According to r2SCAN+rVV10, HfZr₂Se₆ (P3̄m1, No. 164) (at T = 300 K) has a median speed (heat carriers along the best direction) of 2.1 km/s and a median lifetime (heat carriers along the best direction) of 15 ps.

According to r2SCAN+rVV10, chromium thiophosphate (CrPS₄) (C2/m, No. 12) (at T = 600 K) has a median speed (heat carriers along the worst direction) of 1.6 km/s and a median lifetime (heat carriers along the worst direction) of 19 ps.